First-principles data

the reaction CH2C(CH)NH* → CH2C(CH)N* + H* on Al/Cu-terminated θ-CuAl2(101) / RPBE//rev-vdW-DF2 (remark: not checked against measurements; a pose that displaces a surface atom is lower) / reaction energy at infinite separation of the adsorbed species: -0.13 eV
wurtzite ZnO in P63mc, In on Zn's site next to interstitial H, net spin 1 μB at charge +1 and 0 μB at charge 0, in a metastable form at charge +1 / HISS + one-dimensional multiphonon theory with HSE06 coupling (remark: one charge is never the lowest (negative U); the pair isn't bound at some charges; near or past the s-wave limit, so it only shows fast capture; such values missed their lab check badly, and real capture can be far faster) / electron capture cross-section σ_n at 300 K via direct multiphonon emission, defect charge q = +1 before capture: 7.9e-13 cm²
4H-SiC in P6₃mc, carbon-site boron complexed with fluorine in an interstitial position (B_C–Fᵢ), 4H polytype, charge -1, spin 1/2, on the quasi-cubic site of C, about Cs symmetry, nucleus: B with 4 Si at 1.91 to 2.03 Å and 1 F at 2.14 Å, part of the defect and with the most spin / PBEsol on HSE06 geometries (remark: this charge is never the stable one) / a_iso(¹¹B): 27.4 MHz / axial part b of the boron-11 hyperfine tensor (where A∥ = a + 2b): 26.0 MHz / ¹¹B nuclear quadrupole coupling eQV_zz/h: 1.84 MHz / net spin within the atom's Voronoi cell: 0.369 electrons
Hf₀.₅Zr₀.₅O₂ with the monoclinic P21/c structure and dual cation substitution by Ge (3.12%) and Ti (3.12%), fully relaxed Hf₁₅Zr₁₅GeTiO₆₄ supercell, one special quasi-random structure / HSE06 on r2SCAN+rVV10 geometries (remark: not checked against measurements) / ΔE vs. Pca2_1: -64.7 meV per formula unit
amorphous In-Ga mixed oxide with a molar In-to-Ga ratio of 1:2, O atom (neighbours Ga at 1.86 Å (which has 5 O), Ga at 1.93 Å (5 O), In at 2.44 Å (6 O); 2.87 Å from the defect) at an O vacancy (charge +2; the missing O was bonded to 1 In and 2 Ga; nearest metals Ga at 2.1 Å, Ga at 2.4 Å, Ga at 2.8 Å, In at 3.2 Å and Ga at 3.4 Å) / LAK ΔSCF on r2SCAN geometries (remark: not checked against measurements; a learned potential made the glass; includes a lasting rearrangement of the glass; without the cell's charged background, about 0.2 eV higher per unit of positive charge) / oxygen 1s core-level binding energy minus its mean value in the film without defects: -0.58 eV
reaction TaCpN* + H* → TaN* + CpH* on N-terminated ε-TaN(10-11) / rev-vdW-DF2 (remark: this method missed its lab check; the saddle is only one stage's, and another may be higher; DFT didn't follow the whole path) / activation energy relative to the separately adsorbed reactants: 3.06 eV
PtCl₂(CO)₂ on PtSi(011) (axes b < a < c), Si termination, precovered with 5.7 I per nm², in-plane cell area 1.58 nm² / rev-vdW-DF2 (remark: this method missed its lab check on clean surfaces; the surface itself rearranges; it may split as it lands) / adsorption energy, with more negative values meaning stronger binding: -0.53 eV
bare Ta(110), surface Ta atom (bonded to 10 Ta, and to B and Cl of the adsorbate; 0.1 Å above the adsorbate-free surface's top heavy atom; Ta-Ta 2.77 to 3.39 Å, Ta-adsorbate B 2.23 Å, Ta-adsorbate Cl 2.54 Å) beside reacted BCl3 (split into BCl (on Ta) and 2 × Cl (on Ta)), coverage 0.81 per nm² / RPBE ΔSCF on r2SCAN+rVV10 geometries (remark: its lab check passed, but had no case like this; other products may be lower) / BE(Ta 4f7/2) relative to the Fermi edge with single-line experimental calibration: 21.82 eV / XPS chemical shift of Ta 4f7/2 from the substrate component: 0.25 eV
F_ad on the (110) face of W, least strongly bound atom of the F adlayer (10.5 nm⁻², 6 per cell), lowest-energy site, other adatoms remaining on the surface / rev-vdW-DF2 / vibrational wavenumber of F in the frozen host (lowest of its three modes): 167 1/cm / vibrational wavenumber of F in the frozen host (intermediate mode of three): 281 1/cm / F vib. freq. (fixed host, max. of 3 modes): 448 1/cm
freestanding ZrO₂ membrane with (101) faces and 6 cation layers, derived from the tetragonal P42/nmc polymorph, indexed on a 3.6 × 3.6 × 5.2 Å cell, with 2 H2O taken up on each face, doped with 1 Ti for Zr per 45 Å² cell, dopants in the outermost cation layer / PBEsol on r2SCAN+rVV10 geometries (remark: not checked against measurements; sensitive to the arrangement of H) / ΔE_vac(doped) − ΔE_vac(undoped) with ΔE_vac taken as dopant-side face minus far face: 0.23 eV
B substituting for Ga at the 180° domain wall on (11-20) in wurtzite GaN, armchair polarity-inversion boundary, defect charge 0, one per 114 Å² of interface, migration without kinks or bulging / r2SCAN on r2SCAN+rVV10 geometries (remark: not checked against measurements) / energy barrier for the DW to step through the point defect, easy direction of motion: 2.225 eV / ΔE‡ of the domain-wall step through the defect, harder direction: 2.225 eV / highest overall energy barrier for domain-wall motion past the defect in the easier direction: 2.522 eV / overall migration barrier of the domain wall past the defect in the harder direction: 2.522 eV / clean-wall barrier for an equal wall area: 2.256 eV
HfO₂ with the monoclinic P21/c structure and dual cation substitution by Mg (3.12%) and Mo (3.12%), fully relaxed Hf₃₀MgMoO₆₄ supercell, one special quasi-random structure / hybrid DFT (HSE06) (remark: not checked against measurements) / theoretical energy band gap (counting any defect levels): 3.03 eV
O_i point defect near the interface of a-Al₂O₃ on a-In₃GaZn₂O₈, in a-Al₂O₃ 1.5 Å from interface 2, bound to 2 O at charge +2, to 2 Al + 1 Ga at charge -2, Fermi energy at the a-In₃GaZn₂O₈ valence-band edge, against the isolated O₂ molecule / HISS (remark: one site in one model; not checked against measurements) / E^f (q = 0): 0.93 eV
adsorbed PF on Al/Ru-terminated RuAl(110) / rev-vdW-DF2 (remark: this method missed its lab check) / reaction energy to form it from the gases HF, PH₃ and H₂: -2.35 eV
diffusion of the pair of substitutional Cl and a vacancy on Ni sites along the (110) twin boundary in MnP-type NiSi / RPBE (remark: not checked against measurements; may depend on the cell's width; the defect's lowest form includes an antisite, and might come apart) / segregation energy referenced to the identical defect in bulk NiSi (negative values favor segregation): -0.95 eV
hexagonal wurtzite-phase CdSe, space group P6₃mc (No. 186), with Ga on 6.25% of the Cd sites (1.1×10^21 cm^-3), regular array of uncharged dopant atoms, r2SCAN+rVV10-optimized cell of the undoped host, spin-orbit effects omitted / HSE06 on r2SCAN geometries (remark: this method missed its lab check) / ΔE_BM (pristine host, rigid-band model, equal electron density): 1.606 eV / electron optical mass (pristine host, rigid-band model, same carrier concentration): 0.443 m_e / unscreened plasma frequency ħω_p (rigid-band model of the undoped host, same electron density): 1.85 eV
homogeneous gas reaction TaF₅ + GeH₃ → TaF₄ + GeH₃F (abstraction route) / CCSD(T)//ωB97X-D3(BJ) (remark: the same calculation in ωB97M-V missed its lab check on activation energies; the saddle lies below the separated products; strong spin-orbit coupling is left out; its basis overbinds saddles with such heavy atoms, so the barrier is probably too low) / enthalpy of the doublet transition state relative to the separated reactants at 298 K: 47.1 kJ mol⁻¹
wurtzite Ga₀.₆₇Sc₀.₃₃N(0001) capacitor with Hf(0001) electrodes under short-circuit boundary conditions, thickness: 8 cation planes, alloy ordering: zigzag chains of the minority cation, electrodes: hcp Hf strained to the film, domain state: single / PBEsol on r2SCAN+rVV10 geometries (remark: the same calculation in HSE06 missed its lab check; an interface reacted; rough, as the potential in the film isn't linear) / Schottky barrier for electrons Φ_Bn (P away from the contact): 0.67 eV / φ_Bn at the interface where P points from the film into the electrode: 1.04 eV / hole SBH at the interface on the tail side of the polarization vector: 2.31 eV / hole injection barrier at the electrode to which the polarization points: 1.94 eV
cubic GaP, gallium-site silicon complexed with a vacant phosphorus site (SiGa–VP), charge +1, spin 1/2, about Cs symmetry, nucleus: P with 1 Si at 2.29 Å and 3 Ga at 2.39 Å, 2.29 Å from the atom with the most spin / PBEsol on HSE06 geometries (remark: this charge is never the stable one) / net spin within the atom's Voronoi cell: 0.041 electrons
gas-phase oxidative addition Pt(CH3)2(cod) + HBr → PtH(CH3)2(cod)Br, cod: 1,5-cyclooctadiene / PBE0-D3(BJ)//ωB97X-D3(BJ) (remark: the same calculation in ωB97M-V missed its lab check on transition metals' reaction enthalpies; the path may end in a higher isomer of the product) / heat of reaction ΔH at 298 K: -28.1 kJ mol⁻¹
Ti diffusion along the Σ9 (221)[1-10] symmetric tilt grain boundary in fcc Rh / DFT (PBEsol) (remark: the same calculation in r2SCAN missed its lab check) / E_m of the substitutional Ti–Rh vacancy pair along [1-10]: 1.01 eV / E_m of the substitutional Ti–Rh vacancy pair along [11-4]: 1.36 eV / diffusion barrier of the Ti interstitial or interstitialcy along [1-10]: 0.55 eV / diffusion barrier of the Ti interstitial or interstitialcy along [11-4]: 1.53 eV
NbSi₂ in P6₂22, vacancy-mediated migration of copper, substitutional on the Nb site, paired with V_Nb / RPBE on r2SCAN geometries (remark: not checked against measurements; an upper bound; activation energies built on it missed their lab check) / E_m (3D): 4.30 eV / highest saddle-point energy for solute jumps, relative to the most stable solute–vacancy pair: 3.92 eV
V_O defect in the vicinity of the polar-face 4H-SiC/nitrided SiO₂ interface, 0.4 Å into the amorphous SiO2 from interface 1, the Si face, (0001), of 4H-SiC against nitrided SiO2, total charge +1, reaction: Si-H-Si → Si-Si + H on a nearby anion / HSE06 + transition-state theory with a kT/h prefactor (remark: one path at one site in one model; not checked against measurements) / base-10 logarithm of the zero-point-corrected forward rate in s⁻¹ at 125 °C: -8.8 / base-10 logarithm of the zero-point-corrected forward rate in s⁻¹ at 400 °C: 0.3 / log10 of the backward rate constant in s⁻¹, including ZPE correction, at 125 °C: -1.0 / log10 of the backward rate constant in s⁻¹, including ZPE correction, at 400 °C: 4.9
ZnInGaO₄ in R3m, zinc-site lead (PbZn), ordered host, defect in charge state +2 / hybrid DFT (HSE06) (remark: its small supercell probably lowers the symmetry) / radial distance R of the 3 nearest O atoms from Pb: 2.06 Å / spring constant along the Pb–O axis for each of the 3 nearest O atoms: 13.4 eV/Å² / 4th shortest Pb–O interatomic distance: 2.06 Å / k_stretch(Pb–O) for the 4th nearest O: 12.7 eV/Å² / 5th shortest Pb–O interatomic distance: 2.36 Å / k_stretch(Pb–O) for the 5th nearest O: 1.3 eV/Å²
individual Ti atom on the (0001) surface of Zn / DFT (PBEsol) (remark: the same calculation in r2SCAN+rVV10 missed its lab check on metal adatoms; functionals disagree on its spin) / adatom adsorption energy E_ads (gas-phase atom as zero, negative if bound): -3.277 eV
GaP (F-43m) with Be on 6.25% of the Ga sites (1.5×10²¹ cm⁻³), periodic array of neutral dopants, at the undoped r2SCAN lattice, no spin-orbit coupling / LAK on r2SCAN geometries (remark: the same calculation in HSE06 missed its lab check) / theoretical ΔE_g on doping (host-like band edges): 0.005 eV
oxygen vacancy in amorphous In–Ga–Zn–O (In:Ga:Zn = 4:1:1), independent structural model 3 with 174 atoms / DD-PBE0 (remark: a learned potential made the glass; not checked against measurements) / (+2/0) charge transition level below the conduction band minimum, between the most stable site of each charge state: -0.04 eV
amorphous In-Zn mixed oxide with a molar In-to-Zn ratio of 2:1, O atom (bonded to 3 In at 2.11 to 2.20 Å), defect-free, melt-quenched sample 4 / DFT (r2SCAN) (remark: such values missed their lab check; a learned potential made the glass) / ¹⁷O QCC (C_Q): -1.73 MHz / asymmetry parameter η of the electric field gradient tensor: 0.70
the reaction Ru(CH2CHCH2)2(cod)* → Ru(CH2CHCH2)(cod)* + CH2CHCH2* on Ru(0001) precovered with 10.1 H per nm², 1.59 nm² cell, cod: 1,5-cyclooctadiene / rev-vdW-DF2 (remark: the search may have missed a lower arrangement of the layer) / d_TS(Ru-C), breaking bond: 2.58 Å / magnitude of the imaginary frequency at the transition state in the rigid-slab approximation: 75 1/cm / transition-state net Bader charge of the adsorbate: -0.09 e / E_ZPE(TS) − E_ZPE(IS): -0.13 eV
Au-for-Cu substitution in amorphous Cu₅₀Zr₅₀, mean of the per-site values / PBEsol on r2SCAN geometries (remark: not checked against measurements; a learned potential made the glass; sites were chosen for an easy hop of the host's atom) / solute–vacancy binding energy for an adjacent Cu vacancy (positive = attraction): 0.20 eV
formation of PtO(CH₃)₂(CO)₂ and N₂ from Pt(CH₃)₂(CO)₂ and N₂O by gas-phase O-atom transfer / CCSD(T)//ωB97X-D3(BJ) (remark: the same calculation in ωB97M-V missed its lab check on transition metals' reaction enthalpies; a species has a lower, rearranged form) / heat of reaction ΔH at 298 K: 22.6 kJ mol⁻¹
hexagonal GeO₂, germanium-site hafnium (HfGe), charge +1, spin 1/2, about C1 symmetry, nucleus: Ge with 4 O at 1.72 to 1.74 Å, 4.33 Å from the atom with the most spin / PBEsol on HSE06 geometries (remark: the sign means little, as η is near 1) / C_Q(⁷³Ge): -8.48 MHz